{"compound": "HfSnSi2O8", "space_group": "Immm", "method": "DFT (LDA)", "remark": "doubtful: it includes the strain energy of another functional's geometry", "energy of mixing ΔE_mix (reference states: SnSiO4 and HfSiO4, both in space group Cmmm) [meV/atom]": 9.896}